formula  symmetry  case  method  e²qQ/h for ⁶⁹Ga [MHz]  Voronoi spin population of the atom [electrons]
wurtzite GaN  P63mc  Fe on Ga's site next to Ge on Ga's site, charge +1, spin 5/2, about Cs symmetry, nucleus: Ga with 4 N at 1.95 Å, 3.19 Å from the atom with the most spin  PBEsol on HSE06 geometries  3.17  0.015
β-Ga2O3  -  Zn dopant on a Ga site complexed with a Ti dopant on a Ga site, charge +1, spin 1/2, on the Ga site with 4 O at a mean 1.84 Å and the Ga site with 6 O at a mean 2.00 Å, about C1 symmetry, nucleus: Ga with 4 O at 1.83 to 1.87 Å, 3.29 Å from the atom with the most spin  r2SCAN on HSE06 geometries  19.0  -0.002